First-principles data

[rev-vdW-DF2] cyclic CH2CH2CH2CH2CH2CH2CH2CH adsorbed on the Ir(100) surface (remark: this method missed its lab check): reaction energy of formation from gaseous CH4 and gaseous H2 = 4.92 eV
[r²SCAN on HSE06 geometries] 4H-SiC, pair made of a substitutional Mg impurity at the Si site and a substitutional As impurity at the Si site (Mg_Si–As_Si), 4H polytype, charge 0, spin 1/2, on the quasi-cubic site of Si and the quasi-cubic site of Si, about C1 symmetry, nucleus: Si with 4 C at 1.85 to 1.89 Å, 1.85 Å from the atom with the most spin, the lower in isotropic coupling's size of 2 such (remark: the isotropic part lacks core polarization): ²⁹Si isotropic hf coupling (A_xx + A_yy + A_zz)/3 = 27.1 MHz, silicon-29 dipolar hyperfine coupling constant (A∥ − A_iso)/2 = 0.67 MHz
[rev-vdW-DF2] subsurface O interstitial in TiSi(210) (Si/Ti termination), axes b < c < a, 1.0 O atoms/nm², most stable site 2.15 to 4.3 Å deep (remark: this method missed its lab check on pure metals): energy change on absorbing O from H2O(g) and releasing H2(g) (negative if energetically favourable) = 0.50 eV, energy relative to the O adatom = 2.16 eV
[DLPNO-CCSD(T)/CBS//B3LYP-D4 plus ωB97M-V/SMD solvation] wet-etch reaction in which aqueous OH⁻ breaks the Si-Si bond of silicon modeled as a Si(SiH3)F2-SiH3 cluster, 1 additional explicit water molecule(s), etchant 1 mol/L, associative pathway (remark: this method missed its lab check; with so few waters the separated reactants lie too high, so the etchant seems too reactive): reactant-complex free energy at 25 °C, referenced to the free reactants = 29.5 kJ mol⁻¹, ΔG(INT) vs. separated reactants (adduct, 25 °C) = -78.6 kJ mol⁻¹, G_rel(TS2) for Si-Si scission and H transfer (T = 25 °C, isolated reactants = 0) = -42.0 kJ mol⁻¹, Gibbs free energy of the product complex relative to the separated reactants at 25 °C = -188.2 kJ mol⁻¹
[r²SCAN+rVV10] metal-ferroelectric-metal stack of (001)-oriented P4mm PbZr0.5Ti0.5O3 and Pd(001) electrodes at zero bias, 17 cation planes thick, ending in PbO, ordered alloy, fcc Pd strained to fit the film, single domain, planes counted from the interface that the polarization points away from (remark: not checked against measurements; an interface reacted): mean Bader charge per cation in cation plane 7 = 1.40 e, mean Bader charge per cation in cation plane 8 = 2.45 e, mean Bader charge per cation in cation plane 9 = 1.40 e, mean Bader charge per cation in cation plane 10 = 2.45 e, mean Bader charge per cation in cation plane 11 = 1.40 e, mean Bader charge per cation in cation plane 12 = 2.45 e
[DFT-r2SCAN] Nb [Im-3m, cubic], interstitial O atom (O_i), supercell, N_sites = 108 (remark: not checked against measurements): site preference ΔE = E(off-center O in V_Nb) − E(this configuration), with any replaced atom referenced to the bulk = 2.06 eV
[all-electron r²SCAN ΔSCF on r²SCAN+rVV10 geometries] gaseous tetrafluorooxotungsten (WOF4), W atom (bonded to O and 4 F), molecule in vacuo (remark: its lab check passed, but lacked some of these elements; less sure for a transition metal in a compound): shift in W 4f7/2 core ionisation energy relative to tungsten attached to 6 F in WF6 gas = -1.13 eV
[harmonic transition-state theory on RPBE//rev-vdW-DF2] dissociation of adsorbed CH3CH2OH into adsorbed CH3CHOH and H on the Ru(0001) surface precovered with 1.9 MeCp ligands per nm², simulation cell of 1.59 nm² in the surface plane: log10 of the reverse reaction rate per site in s⁻¹ at unit coverages and 300 °C = 6.4
[HSE06-D3(BJ)//r²SCAN+rVV10] (110) face of AlAs, otherwise bare, reaction SiH3* → SiH2* + H* (decomposition of an adsorbed fragment; the group's H moves to a surface Al atom that is two bonds from its site, and its Si atom bonds to a surface As atom that is three or more bonds from its site) at two bonded surface atoms (Al-SiH3 and As-H), periodic cell with a 1.36 nm² cross section (remark: its k-points omit Γ, so the gap may be too wide): calculated thin-slab band gap with surface states for the starting surface = 2.28 eV, slab HOMO energy vs. vacuum before reaction = -6.13 eV, vacuum-referenced LUMO level of the slab prior to the reaction = -3.86 eV, calculated thin-slab band gap including surface states at the transition state = 2.24 eV, calculated E_LUMO − E_HOMO of the thin slab with the products on the surface (surface states counted) = 2.25 eV
[TASK on r²SCAN geometries] Sn-doped cubic SrTiO3 (Pm-3m) with 3.7% of the Ti sites substituted (6.2×10²⁰ cm⁻³), neutral dopants in a periodic supercell, undoped r2SCAN lattice parameters, without SOC (remark: not checked against measurements; forms that distort the whole host were lower): v_doped/v_undoped (conduction band velocity, supercell folding corrected, at the filling level for one electron per dopant) = 1.02, Bloch character of the unfolded conduction band at the filling level for one electron per dopant atom = 74 %, tin admixture in the conduction band at the level reached if each dopant gave one electron = 0.0 %, projection of the pristine host conduction band onto the atom the dopant replaces, at the Fermi energy assuming one electron per dopant = 3.6 %
[DFT-HSE06] monoclinic HfO2 [P21/c], Lu on Hf's site next to Ti on Hf's site, charge +2, spin 3/2, about C1 symmetry, nucleus: O with 2 Hf at 2.12 to 2.23 Å and 1 Lu at 2.29 Å, 5.08 Å from the atom with the most spin: isotropic ¹⁷O hyperfine constant A_iso = -15.3 MHz, axial component of the ¹⁷O hyperfine tensor, (A∥ − A_iso)/2 = -39.8 MHz, ¹⁷O quadrupolar coupling constant C_Q = -13.9 MHz, asymmetry parameter η = 0.27, Voronoi atomic spin population ρ = 0.802 electrons, s-orbital spin population in the atom's PAW sphere = 0.012 electrons
[r²SCAN+rVV10] tetragonal P42/nmc Hf0.5Zr0.5O2 with La substituting 3.12% of the cation sites and H substituting 1.56% of the anion sites, fully relaxed, single Zr16Hf15LaO63H SQS (remark: this method missed its lab check): average clamped static dielectric constant = 57.2, lowest eigenvalue of the clamped static dielectric tensor = 18.8, middle principal static relative permittivity at fixed strain = 68.9, largest principal static relative permittivity ε^S = 84.0
[HSE06 on r²SCAN geometries] a-In-Zn-O (cation ratio In:Zn = 5:1), O atom (bonded to 4 In; 1.97 Å from the defect) at an O vacancy holding one H (charge +1; as H on metal; the missing O was bonded to 3 In and 1 Zn; nearest metals In at 1.8 Å, In at 2.0 Å, Zn at 2.2 Å, In at 2.4 Å and In at 3.4 Å) (remark: such values missed their lab check; a learned potential made the glass; includes a lasting rearrangement of the glass): ¹⁷O NMR quadrupolar coupling parameter C_Q = 2.62 MHz
[r²SCAN+rVV10 on rescaled PBEsol geometries] TiN [Fm-3m, cubic], Ti-terminated (111) surface, reconstruction not included (remark: not checked against measurements): surface energy σ (chemical potentials midway between the pure elements' limits) = 4.3 J m-2
[RPBE//r²SCAN+rVV10] bare rutile GeO2(110), reaction Ge(acac)3* + Hacac(g) → Ge(acac)4* + H* (on O) at a top Ge atom (originally bonded to 5 O), 1.43 nm² cell (remark: not checked against measurements; crowded by its periodic images; sensitive to the slab's thickness): ΔE_uptake of the ligand = 1.90 eV
[DFT-PBEsol] Al [Fm-3m, cubic], Ge randomly substituted for Al, 12.0 for every 100 atomic sites of the perfect crystal: mass per unit volume = 3.28 g/cm3, relative volume difference from the pristine crystal with the same number of sites (uncertain by 0.5 percentage points or more) = 1.4 %
[DFT-r2SCAN] Pt2Si [I4/mmm, tetragonal], freestanding (112) thin film (t = 0.2 nm), conduction along [1-10] at 300 K, thickness of 1 atomic plane (remark: not checked against measurements): ballistic conductance per unit width G/W = 2.95 G₀/nm, Sharvin conductance per unit cross section G_Sh/A = 1.12 ×10¹⁵ S/m², ballistic conductance per unit area relative to bulk = 2.08, ratio of electrical conductivity to that of the bulk for a common constant relaxation time = 2.24
[rev-vdW-DF2] OH-terminated amorphous SiO2 (4.1 OH nm⁻²), band of the antisymmetric C-H stretch of CH3 bonded to Si (4 modes per cell) at the reacting site after the step O-H* + SiMe3(OEt) → O-SiMe2(OEt)* + CH4, lateral cell size 1.5 nm² (remark: one small patch, and a learned potential made the glass; the product may have lower forms): average length of the bonds undergoing the stretching vibration = 1.102 Å
[HSE06 on r²SCAN geometries] a-In-Zn-O (cation ratio In:Zn = 1:5), O atom (bonded to 1 In and 3 Zn at 2.00 to 2.24 Å), melt-quench model no. 5, without defects (remark: such values missed their lab check; a learned potential made the glass): ¹⁷O NMR quadrupolar coupling parameter C_Q = -4.13 MHz
[DFT-HSE06] an N vacancy with added O near the interface of Si3N4 on the polar faces of Al0.25Ga0.75N, 1.4 Å into the amorphous Si3N4 from interface 2, the N face, (000-1), of Al0.25Ga0.75N against Si3N4 (remark: one site in one model; this method missed its lab check): isotropic Si-29 hyperfine coupling constant of the atom with the largest spin density, charge state 0 = -896.1 MHz
[HISS] c-Si, pair made of an interstitial Ni atom and Sn on a lattice site (Ni_i–Sn_Si), total magnetic moment 1 μB for q = +1 and 0 μB for q = 0 (remark: the pair isn't bound at some charges; such values missed their lab check): reorganization energy in charge state +1, from the optimized geometry of charge state 0 = 0.11 eV, HR factor, q = +1, starting at the q = 0 geometry = 4.4, ħΩ (charge +1, +1/0 configuration coordinate) = 26 meV, reorganization energy in charge state 0, from the optimized geometry of charge state +1 = 0.11 eV, HR factor, q = 0, starting at the q = +1 geometry = 4.3, ħΩ (charge 0, +1/0 configuration coordinate) = 26 meV
[ωB97X-D3(BJ)] the gas-phase protolysis SiHCl3 + CH3CH2OH → SiHCl2OCH2CH3 + HCl: Si-O bond length in the first product (bond formed by the reaction) = 1.61 Å, first-product Mayer bond order for the newly created Si–O bond = 1.26, charge on Si in the first product from Hirshfeld population analysis = 0.41 e, H–Cl internuclear separation for the new bond in the second-listed product = 1.28 Å, Mayer bond order (MBO) of the newly formed H–Cl bond in the second product = 0.99
[DFT-r2SCAN] amorphous InGaZnO4, O atom (bonded to 1 In and 3 Zn; 2.90 Å from the defect) at an O vacancy with one H 2.7 Å away (charge -1; as H on metal; the missing O was bonded to 1 In and 3 Zn; the metals nearest to the vacant site are In at 1.4 Å, Zn at 2.2 Å, Zn at 2.4 Å, Zn at 3.0 Å and In at 3.2 Å) (remark: such values missed their lab check; a learned potential made the glass; metals trap two of the electrons, and in HSE06 such forms are almost never as stable as charge +1; includes a lasting rearrangement of the glass): ¹⁷O NMR quadrupolar coupling parameter C_Q = 1.02 MHz, electric field gradient asymmetry parameter = 0.57
[r²SCAN+rVV10] single Ar atom on free-standing monolayer 1H-WSe2 with two Se vacancies, one per face, as close together as possible (remark: r2SCAN+rVV10 missed its lab check on the few such cases measured): physisorption energy (negative if bound) = -0.153 eV
[DFT-HSE06] zinc-blende InP [F-43m], C on P's site next to S on P's site, in its lowest form at each charge: minimum principal component of the elastic dipole tensor for q = 0 (positive = expansive) = -9.3 eV, P_2 (q = 0), elastic dipole tensor eigenvalue with P_1 ≤ P_2 ≤ P_3 (positive for expansion) = -9.3 eV, maximum eigenvalue of the elastic dipole tensor P_ij for q = 0 (positive = expansive) = -8.4 eV
[LAK with a full core hole on r²SCAN geometries] a-In-Ga-O (cation ratio In:Ga = 1:2), O atom (neighbours Ga at 1.79 Å (which has 4 O), Ga at 1.87 Å (4 O), Ga at 2.08 Å (5 O)), defect-free quenched configuration #4, spectral broadening 1 eV, measured ZnO peak used as the energy calibration standard (remark: not checked against measurements; a learned potential made the glass): O K-edge absorption intensity at the top of peak 1 of 4 (as a cross section) = 0.93 Mb, maximum cross-section σ_max of O K-edge absorption peak 2 of 4 = 0.88 Mb, σ_abs at the 3rd of 4 O K-edge peaks = 0.45 Mb, oxygen K-edge X-ray absorption cross section at peak 4 of 4 = 0.40 Mb
[DFT-r2SCAN] a-Ga-Zn-O (cation ratio Ga:Zn = 2:1), Ga atom (bonded to 4 O; 3.33 Å from the defect) at interstitial H (charge -1; as H on metal; nearest metals Ga at 1.6 Å, Zn at 2.5 Å, Zn at 3.0 Å, Zn at 3.1 Å and Zn at 3.2 Å) (remark: not checked against measurements; a learned potential made the glass; usually not the lowest form at this charge; without the cell's charged background, about 0.2 eV higher per unit of positive charge; with the core hole its sign may differ): initial-state Ga 1s binding energy relative to the average for gallium in the defect-free film = 0.33 eV, defect-induced initial-state shift in the Ga 1s binding energy of the same atom = 0.21 eV
[DFT-r2SCAN] amorphous In-Ga-Zn-O (In:Ga:Zn = 5:1:6), O atom (bonded to 2 In and 2 Zn; 3.21 Å from the defect) at interstitial H (charge +1; as a hydroxyl; nearest metals Zn at 2.5 Å, Zn at 2.5 Å, Zn at 2.5 Å, Zn at 2.6 Å and Zn at 2.8 Å) (remark: such values missed their lab check; a learned potential made the glass; includes a lasting rearrangement of the glass; the sign means little, as η is near 1): ¹⁷O NMR quadrupolar coupling parameter C_Q = 1.41 MHz, electric field gradient asymmetry parameter = 0.96
[transition-state theory on r²SCAN+rVV10] otherwise uncovered (110) surface of GaSb, reaction H* + H* → H2(g) (recombinative desorption) at two bonded surface atoms (Ga-H and Sb-H), 1.58 nm² slab cell (remark: this method missed its lab check on barriers): log10 k (k in s⁻¹) at 400 °C = 5.0, log10 k (k in s⁻¹) at 550 °C = 6.5, log10 k (k in s⁻¹) at 700 °C = 7.5
[PBEsol ΔSCF on r²SCAN+rVV10 geometries] GaN(10-10), with one F on each top Ga and one H on each top N, O atom (in Cl2MoO2; bonded to Mo, and to Ga of the surface) of reacted MoO2Cl2 (turned into Cl2FMoO2 (with F from the slab, on F and Ga)), coverage 1.01 per nm² (remark: its lab check passed, but had no case like this; other products may be lower): O 1s core-level binding energy (CLBE, from the surface's pre-adsorption vacuum level, aligned to one measured peak) = 537.04 eV
[RPBE//rev-vdW-DF2] reaction Si2H6* → 2 SiH3* on Ru/Si-terminated CsCl-type RuSi(110) precovered with 14.4 Si per nm², simulation cell of 0.97 nm² in the surface plane (remark: the surface itself rearranges; the reactant is unbound in this method, so this means little): transition-state energy relative to the adsorbed reactant = 1.32 eV
[DD-r²SCAN] HfZrO4 [Pc, monoclinic], pair made of an interstitial H atom and a substitutional Ta impurity at the Hf site (H_i–Ta_Hf), net spin moment: 1 μB for charge -1, 0 μB for charge -2, metastable defect configuration for charge -1: charge-state transition level (-1/-2) referenced to the VBM = 5.17 eV, charge-state transition level (-1/-2) under the CBM = 1.16 eV